First-principles data

With r2SCAN+rVV10, we obtain for triclinic CuV2O6 a heat of formation of -2.16 eV/atom. Calculations on the (010) surface plane of BaAg4Ga2 intermetallic (Cmmm) with DFT-r2SCAN yield an electron work function of 1.94 eV. Calculations on TiTa2W8 intermetallic (C2/m) with DFT-r2SCAN yield a theoretical density of 17.54 g cm⁻³, an energy relative to the most stable decomposition products of 32 meV/atom, an E_coh per atom of 7.74 eV/atom and a D(E_F) of 0.49 per eV per atom. With DFT-HSE06, we obtain for Bi8In4TaNb3O28 (P2/m) a magnetic moment per atom of 0.00 μ_B/atom. Calculations on the barium yttrium titanium oxide Ba2YTi3O8 (P4/mmm) with DFT-r2SCAN yield a computed bandgap of 0.00 eV. With DFT-r2SCAN, we obtain for BaSr2(PO4)2 (R-3m) a cell volume per atom of 13.3 A^3/atom. Calculations on the (110) surface of CuInTe2 (I-42d) (atoms: as cut, against: water) with r2SCAN+rVV10 yield an ionisation potential from a semi-local functional of 4.71 eV and an electron affinity at the semilocal level of 4.25 eV. With r2SCAN+rVV10, we obtain for the thallium cadmium telluride Tl2CdTe2 (P2_1/c) a cell volume per atom of 33.1 A^3/atom. With DFT-r2SCAN, we obtain for CsCl-type VFe (non-spin-polarized) a theoretical density of 7.73 g cm⁻³, an E_coh per atom of 4.52 eV/atom and a D(E_F) of 2.486 per eV per atom. With a search for surface states (r2SCAN+rVV10), we obtain for BaPo (Fm-3m) a computed in-gap extent of unoccupied surface states below the bulk CBM of 0.00 eV, a computed extension of filled surface states into the gap from the valence band edge of 0.03 eV and a computed energy range of the band gap covered by surface states of 0.03 eV. With r2SCAN+rVV10, we obtain for the (110) surface plane of thorium molybdenum silicide ThMoSi2 (Pnma) a surface formation energy of 1.86 J m-2. With DFT-r2SCAN, we obtain for Ag2MgGeTe4 (I-4) a theoretical density of 5.35 g cm⁻³, an energy relative to the most stable decomposition products of 4 meV/atom and an E_coh per atom of 2.88 eV/atom. Calculations on laihunite (Fe3Si2O8) with r2SCANh yield a heat of formation of -2.30 eV/atom. Calculations on the (21-30) surface of YNi4In6 (P-6m2) (no spin) with DFT-r2SCAN yield a surface formation energy of 1.05 J m-2. Calculations on Li in an interstitial position (Li_{i}) in titanium tungsten oxide Ti3W2O12 (Pbcn) with the study of a defect (r2SCAN, against HSE06's band edges, with one trapped carrier's self-interaction removed) yield a defect formation energy (DFE) with E_F at the center of the band gap, under defect-favoring growth conditions of -1.03 eV and a formation energy of the interstitial with the Fermi level at midgap, referenced to the pure element of -3.76 eV. With DFT-r2SCAN, we obtain for LaFeB (P4/nmm) a theoretical density of 6.13 g cm⁻³, an energy relative to the most stable decomposition products of 35 meV/atom, an E_coh per atom of 5.15 eV/atom and a D(E_F) of 0.33 per eV per atom. Calculations on the magnesium zinc sulfide Mg2ZnS3 (Cc) with r2SCAN+U, scaled to measurement yield a r²SCAN+U emission energy E_em of Mn²⁺ of 2.29 eV. Calculations on the (210) surface plane of Nb6OsPt intermetallic (Pm-3) with DFT-r2SCAN yield a surface formation energy of 2.77 J m-2. With DFT-r2SCAN, we obtain for UCo2Si2 (C2/m) a maximum on-site magnetic moment of 1.74 Bohr magnetons, a volume magnetization μ_0M of 0.00 T and a magnitude of the spin polarization at the Fermi level of 0.00 %. Calculations on a dilute W solute in ScHf5N5 (C2/m) with DFT-r2SCAN yield a solution energy of W relative to its pure element of 1.73 eV, a W solution enthalpy at saturation of 1.79 eV and a ΔV_rel(W) of -5.2 Å^3. With DFT-r2SCAN, we obtain for Ho2Ni3Ga5 intermetallic (Cmc2_1) a cell volume per atom of 16.0 A^3/atom. Calculations on GeSi3O8 (Immm) with derived from HSE06, and from the study of self-trapping (r2SCAN, with the carrier's self-interaction removed), with any spin-orbit correction yield a computed band gap (including any spin-orbit correction) minus the self-trapped electron level depth of 4.18 eV. With r2SCAN+rVV10, we obtain for the rubidium zirconium oxide Rb2ZrO3 (Pnma) a theoretical density of 4.46 g cm⁻³, an energy relative to the most stable decomposition products of -46 meV/atom and an E_coh per atom of 5.39 eV/atom. Calculations on the magnesium zinc telluride MgZnTe2 (P-4m2) (face: (0 0 1)) with DFT-r2SCAN yield a relative area of the {001} form in the equilibrium morphology of 5 %.